Ca5Te4S in Immm was studied in r2SCAN meta-GGA, where its optical permittivity ε_opt equals 5.68, its min. optical phonon freq. (Γ point) equals 39 cm⁻¹ and its highest phonon frequency at Γ with the non-analytical term correction equals 268 cm⁻¹.

NaGe3P3 in Pmc21 was studied in r2SCAN meta-GGA, where its optical permittivity ε_opt equals 8.40, its min. optical phonon freq. (Γ point) equals 47 cm⁻¹ and its highest phonon frequency at Γ with the non-analytical term correction equals 400 cm⁻¹.

tetragonal spinel CoMn2O4 was studied in HSE06, on the structure from r2SCAN+U, where its optical permittivity ε_opt equals 4.88.

SrAl2SiO3N2 in P212121 was studied in r2SCAN meta-GGA, where its optical permittivity ε_opt equals 3.28, its min. optical phonon freq. (Γ point) equals 78 cm⁻¹ and its highest phonon frequency at Γ with the non-analytical term correction equals 1035 cm⁻¹.

Within r2SCAN meta-GGA, Sr2CdTeO6 in #14 is found to have an optical permittivity ε_opt of 3.84, a min. optical phonon freq. (Γ point) of 87 cm⁻¹ and a highest phonon frequency at Γ with the non-analytical term correction of 723 cm⁻¹.